First-principles data

Br2Cl4HfNa2 (C2/m, no. 12); DFT-HSE06; mean distance from the Na site to its 12 nearest neighbours: 3.508 Å